| compound | symmetry | system | functional | remark | result |
|---|---|---|---|---|---|
| LaH2I | P-3m1 | +1.8% shear strain between [11-20] and [0001] | DFT (LDA) | - | energy relative to the unstrained structure 0.167 meV/atom; shearing stress 0.152 GPa |
| TiZn | P4/nmm | using the TiAg cell parameters | DFT-PBEsol | - | density of states within about 0.2 eV of the Fermi energy 0.877 states/eV per atom |
| CdHgTe4Zn2 | Cm | - | GLLB-SC | - | electron effective mass 0.05 m₀ |
| LaPtNiZn | R3m | - | DFT-PBEsol | doubtful: differences from other cells or methods may come from unequal k-meshes, smearings or other settings; without LO-TO splitting | ω_max(Γ) 232 cm^-1 |
| GePdS4 | P2/m | pressurized to 2 GPa | optPBE-vdW | - | min. optical phonon freq. at Γ (imag. as negative) 121.0 cm^-1 |
| TiPt4Al | Cmmm | +1% biaxial strain in the (001) plane | DFT-HSE06 | - | volume 15 Å^3/atom |
| Al2Se3 (aluminium selenide) | R-3c | using the Cr2Se3 cell parameters | PET-OMat-S (machine-learned potential) | without LO-TO splitting | ω_max(Γ) 365 cm^-1 |
| ordered MnS0.8Se0.2 | Cm | - | DFT-r2SCAN | not the ground state | theoretical density 3.456 g/cc; mean NN distance 2.455 Å; lattice constant a 13.37 Å; cell parameter along the b axis 4.032 Å; lattice constant c 9.877 Å; cell angle beta (conventional cell) 119.6 degrees |